{"compound": "AgIn3P2Te2", "space_group": "P-4m2, #115", "method": "PET-MAD-S 1.6 (machine-learned potential)", "remark": "without LO-TO splitting", "highest zone-center phonon [cm-1]": 303}
{"compound": "baddeleyite-type TiO2", "space_group": "P21/c", "method": "r2SCAN+D3(BJ)", "remark": "without LO-TO splitting", "highest zone-center phonon [cm-1]": 803, "expt.": "TiO2 (rutile, P42/mnm): highest zone-centre phonon 826 cm⁻¹ (Raman-active B2g mode)"}
{"compound": "Ba2AgCu", "space_group": "R3m, #160", "system": "-3% (11-20) biaxial strain", "method": "HSE06", "remark": "without LO-TO splitting", "highest zone-center phonon [cm-1]": 136}
{"compound": "CSi9", "space_group": "I-4, #82", "method": "GFN1-xTB (tight binding)", "remark": "without LO-TO splitting", "highest zone-center phonon [cm-1]": 522}
{"compound": "AgAlTe2", "space_group": "P-4m2, #115", "method": "LDA", "remark": "without LO-TO splitting", "highest zone-center phonon [cm-1]": 344}
{"compound": "InGaAsSb", "space_group": "Pmm2, #25", "system": "-3% uniaxial strain parallel to [100]", "method": "MACE-MPA-0+D3(BJ) (machine-learned potential)", "remark": "without LO-TO splitting", "highest zone-center phonon [cm-1]": 240}
{"compound": "In5AlAs3Bi3", "space_group": "P3m1", "system": "-1% uniaxial strain along [11-20]", "method": "r²SCAN", "remark": "without LO-TO splitting", "highest zone-center phonon [cm-1]": 342}
{"compound": "Zr2GeTiO8", "space_group": "I-4, #82", "method": "PBEsol", "remark": "without LO-TO splitting", "highest zone-center phonon [cm-1]": 765}
{"compound": "MnIn", "space_group": "P6/mmm, #191", "system": "-2% uniaxial strain parallel to [11-20]", "method": "SevenNet-0 (machine-learned potential)", "remark": "without LO-TO splitting", "highest zone-center phonon [cm-1]": 242}
{"compound": "K3NbO4", "space_group": "I4/mmm", "method": "MACE-MPA-0 (machine-learned potential)", "remark": "without LO-TO splitting", "highest zone-center phonon [cm-1]": 740}
{"compound": "SrNiAuCd", "space_group": "R3m, #160", "system": "+1.5% (11-20) biaxial strain", "method": "SevenNet-l3i5 (machine-learned potential)", "remark": "without LO-TO splitting", "highest zone-center phonon [cm-1]": 171}
{"compound": "MoVSe4", "space_group": "P-6m2, #187", "system": "keeping the MoVS4 lattice", "method": "r2SCAN+rVV10", "remark": "without LO-TO splitting", "highest zone-center phonon [cm-1]": 387}